Simulation summary

Formula	Space group	Case	Method	Remark	Result
YSn3	Pm-3m	(111) surface, 8.0 Å film	DFT-LDA	doubtful	density of states within about 0.2 eV of the Fermi energy 0.366 states/eV per atom
LaFeGe3	I4mm	(100) surface, 4.3 Å film	DFT (PBEsol)	-	density of states within about 0.2 eV of the Fermi energy 0.785 states/eV per atom; spin polarisation near the Fermi level -51.46 %; max. atomic spin moment m_s 2.129 Bohr magnetons
Ta2GeTe	Imm2	(010) surface, 7.2 Å film	DFT-LDA	-	density of states within about 0.2 eV of the Fermi energy 0.551 states/eV per atom
(100) orthorhombic Al2CuCoRu2 surface	#65	6.2 Å thin film	r2SCAN meta-GGA	-	density of states within about 0.2 eV of the Fermi energy 0.771 states/eV per atom; spin polarisation near the Fermi level -17.17 %; max. atomic spin moment m_s 1.918 Bohr magnetons
(110) tetragonal Al2AgCo surface	#123	8.0 Å thin film	DFT-LDA	-	density of states within about 0.2 eV of the Fermi energy 0.491 states/eV per atom; max. atomic spin moment m_s 0.000 Bohr magnetons
(100) orthorhombic CuCsCl2Br surface	#63	14.5 Å thin film	r2SCAN meta-GGA	-	density of states within about 0.2 eV of the Fermi energy 0.383 states/eV per atom; spin polarisation near the Fermi level -99.09 %; max. atomic spin moment m_s 0.604 Bohr magnetons
trigonal PdTeSe	#156	-	DFT (PBEsol)	-	density of states within about 0.2 eV of the Fermi energy 0.443 states/eV per atom
monoclinic NbTaPdS6	#8	freestanding sheet, 2-layer stack	rev-vdW-DF2	-	density of states within about 0.2 eV of the Fermi energy 0.163 states/eV per atom
(110) cubic WHf surface	#221	11.6 Å thin film	DFT (PBEsol)	-	density of states within about 0.2 eV of the Fermi energy 1.365 states/eV per atom
CrMnTe2	P-3m1	-	DFT (PBEsol)	-	density of states within about 0.2 eV of the Fermi energy 0.619 states/eV per atom; average Fermi velocity 3.214 10⁵ m/s; spin polarisation near the Fermi level -1.92 %; max. atomic spin moment m_s 3.594 Bohr magnetons
(11-20) trigonal NiTeSe surface	#156	7.4 Å thin film	r²SCAN+rVV10	-	density of states within about 0.2 eV of the Fermi energy 0.617 states/eV per atom
tetragonal NbTiCN	#123	-	DFT (PBEsol)	-	density of states within about 0.2 eV of the Fermi energy 0.374 states/eV per atom; average Fermi velocity 7.302 10⁵ m/s
(010) orthorhombic MnNb surface	#65	11.1 Å thin film	DFT-LDA	-	density of states within about 0.2 eV of the Fermi energy 1.176 states/eV per atom; spin polarisation near the Fermi level 17.41 %; max. atomic spin moment m_s 1.266 Bohr magnetons
C14 ScMn2	P63/mmc	(10-10) surface, 12.6 Å film	RPBE	doubtful	density of states within about 0.2 eV of the Fermi energy 1.028 states/eV per atom
NiAs-type VP	#194	-	DFT-LDA	-	density of states within about 0.2 eV of the Fermi energy 0.656 states/eV per atom; average Fermi velocity 2.335 10⁵ m/s
Nb4N5	I4/m	(001) surface, 6.4 Å film	rev-vdW-DF2	-	density of states within about 0.2 eV of the Fermi energy 0.366 states/eV per atom
FeNiB2	Pmc21	-	DFT (PBE)	doubtful	density of states within about 0.2 eV of the Fermi energy 0.228 states/eV per atom
(100) orthorhombic ordered TiSi0.5Ge0.5 surface	#31	3.7 Å thin film	BLYP	-	density of states within about 0.2 eV of the Fermi energy 1.134 states/eV per atom
NbSiC2	P63mc	(11-20) surface, 8.0 Å film	DFT-LDA	-	density of states within about 0.2 eV of the Fermi energy 0.434 states/eV per atom
(100) orthorhombic ordered Hf0.75Zr0.25N surface	#44	7.8 Å thin film	r2SCAN meta-GGA	-	density of states within about 0.2 eV of the Fermi energy 0.527 states/eV per atom
Cr2TiS4	C2/m	(001) surface, 15.8 Å film	AM05	-	density of states within about 0.2 eV of the Fermi energy 0.648 states/eV per atom; spin polarisation near the Fermi level 21.70 %; max. atomic spin moment m_s 2.571 Bohr magnetons
NbWMo	-	(010) film, about 9 Å thick (on the ordered crystal's own axes), with Si for the outermost Mo	DFT (PBE)	-	density of states within about 0.2 eV of the Fermi energy 0.793 states/eV per atom
rhombohedral Bi3Se4	#166	freestanding sheet, 2-layer stack	PBE+D3(BJ)	-	density of states within about 0.2 eV of the Fermi energy 0.360 states/eV per atom
WPt	P4/mmm	(110) surface, 11.6 Å film	optB88-vdW	-	density of states within about 0.2 eV of the Fermi energy 0.884 states/eV per atom
(001) orthorhombic WGeSi surface	#63	7.0 Å thin film	DFT (PBE)	-	density of states within about 0.2 eV of the Fermi energy 0.636 states/eV per atom
tetragonal Al2PtCo	#123	-	DFT-LDA	-	density of states within about 0.2 eV of the Fermi energy 0.485 states/eV per atom; spin polarisation near the Fermi level -8.20 %; max. atomic spin moment m_s 0.618 Bohr magnetons
(101) tetragonal Ni2B surface	#140	4.9 Å thin film	DFT (PBE)	doubtful	density of states within about 0.2 eV of the Fermi energy 0.541 states/eV per atom
W	Im-3m	(111) surface, 4.6 Å film	DFT-LDA	doubtful	density of states within about 0.2 eV of the Fermi energy 0.608 states/eV per atom
orthorhombic Al3Cu2Ir	#65	-	r2SCAN meta-GGA	-	density of states within about 0.2 eV of the Fermi energy 0.221 states/eV per atom
Au	Im-3m	-	DFT (PBE)	doubtful	density of states within about 0.2 eV of the Fermi energy 0.279 states/eV per atom
(100) monoclinic B3N2As surface	#12	5.4 Å thin film	DFT (PBE)	-	density of states within about 0.2 eV of the Fermi energy 0.081 states/eV per atom
orthorhombic WNb	#65	-	WC	-	density of states within about 0.2 eV of the Fermi energy 0.665 states/eV per atom; average Fermi velocity 7.107 10⁵ m/s